First-principles data

formula & space group & system & method & remark & ¹¹⁹Sn isotropic hyperfine parameter [MHz] & A_dip(¹¹⁹Sn) (A∥ = A_iso + 2A_dip) [MHz] \\
\hline
rutile tin dioxide & P42/mnm & Ca-on-Sn substitution (Ca_Sn), charge 0, spin 1, about C2v symmetry, nucleus: Sn with 6 O at 2.06 to 2.07 Å, 3.63 Å from the atom with the most spin, mean of 2 alike & r²SCAN on HSE06 geometries & the isotropic part lacks core polarization & 11.0 & -0.23 \\